{"compound": "Ge (Fd-3m) with V on 1.56% of the Ge sites (6.8×10²⁰ cm⁻³)", "system": "periodic array of neutral dopants, at the undoped r2SCAN lattice, no spin-orbit coupling, conduction band edge taken at L", "method": "r2SCAN", "remark": "not checked against measurements", "first moment of the majority-spin V d-derived conduction-band level, measured from the VBM [eV]": 1.02, "lower band edge of the majority-channel V d resonance in the conduction band with respect to the VBM [eV]": 0.65, "top of the spin-majority V d-derived band in the CB, measured from the VBM [eV]": 1.40, "occupancy of the V d level in the conduction band, majority spin [%]": 0.0, "PDOS weight on V of the majority-spin V-d conduction-band level [%]": 45}